First-principles data

GGA-PBEsol predicts that ordered In0.5Al1.5NAs (P3m1) has an E_form of -0.30 eV per atom.

vdW-DF-cx predicts that disodium selenide (Na2Se) (P-3m1) has a calculated electronic band gap of 0.90 eV.

GGA-PBEsol predicts that Fe1 Ru1 Sc1 Ti1 (F-43m) has a magnetization M of 0.04 μ_B/atom.

GGA-PBEsol gives Br1 I1 Sr1 (P4/nmm) an average high-frequency dielectric constant of 4.271, a direction-averaged n(0) of 2.067 and an optical birefringence (extraordinary minus ordinary) of 0.009.